Formula & Symmetry & Method & Result & observed \\
\hline
Be2GeTe3 & R3m & hybrid DFT (HSE06) & calculated minimum direct energy gap 1.51 eV & - \\
IrV3O9 & C2/c & r²SCAN+U+rVV10 & calculated minimum direct energy gap 0.81 eV & - \\
Cs4CdBi2 & R-3m & hybrid DFT (HSE06) & calculated minimum direct energy gap 1.10 eV; calculated E_gap with SO coupling 0.64 eV & - \\
ordered Hg0.5Zn0.5Te & I-42d & hybrid DFT (HSE06) & calculated minimum direct energy gap 0.97 eV & - \\
ordered Cd0.75Zn0.25Se & P-43m & HSEsol & calculated minimum direct energy gap 1.59 eV; calculated E_gap with SO coupling 1.45 eV; theoretical density 5.64 g/cc; energy relative to competing phases 8 meV per atom & - \\
Zn8Bi3Sb13 & P1 & hybrid DFT (HSE06) & calculated minimum direct energy gap 1.26 eV & - \\
GdAgO3 & Pbcm & hybrid DFT (HSE06) & calculated minimum direct energy gap 2.88 eV; calculated E_gap with SO coupling 2.86 eV & - \\
MgP4Te & Pmn21 & hybrid DFT (HSE06) & calculated minimum direct energy gap 0.45 eV; calculated E_gap with SO coupling 0.36 eV & - \\
Bi2O3 & R-3c & hybrid DFT (HSE06) & calculated minimum direct energy gap 3.83 eV; calculated E_gap with SO coupling 3.14 eV; theoretical density 9.47 g/cc; energy relative to competing phases 61 meV per atom & Bi2O3 (phase not stated): band gap 2.8 eV (n-type electrode); Bi2O3 (α, P21/c): density 9.2 g/cm³ (directly measured density); Bi2O3 (β, tetragonal, P-421c): band gap 2.58 eV \\
GdLu3O6 & Ia-3 & hybrid DFT (HSE06) & calculated minimum direct energy gap 5.31 eV; calculated E_gap with SO coupling 5.18 eV & - \\
Ti2PoO6 & Pnma & r²SCANh & calculated minimum direct energy gap 3.74 eV; calculated E_gap with SO coupling 3.31 eV; theoretical density 6.43 g/cc; energy relative to competing phases 2 meV per atom & - \\
antifluorite Be2C & - & r²SCAN+rVV10 & calculated minimum direct energy gap 4.64 eV & - \\